DFT results

crystal & space group & case & method & work function φ [eV] \\
\hline
(22-43)-oriented Fe$_8$Si surface & R-3 & - & DFT-r2SCAN & 3.74 \\
HfAsSe & Immm & (011) surface & r²SCAN+D4 & 5.01 \\
(01-12)-oriented RhCo$_2$ surface & P-3m1 & - & r²SCAN+rVV10 & 4.77 \\
(001)-oriented Bi$_9$Co$_2$La$_9$ surface & I4/mmm & - & DFT-PBEsol & 3.75 \\
(100)-oriented Mn$_4$ZrSi$_2$ surface & P4$_2$/mnm & - & DFT-r2SCAN & 3.93 \\
(130)-oriented Bi$_3$Pd$_5$Ba surface & Cmcm & - & DFT-r2SCAN & 3.91 \\
(201)-oriented GaV$_2$Nb surface & P4$_2$/mmc & - & DFT-r2SCAN & 4.09 \\
(101)-oriented Pt$_4$PdMn$_5$ surface & P4/m & - & DFT-r2SCAN & 4.31 \\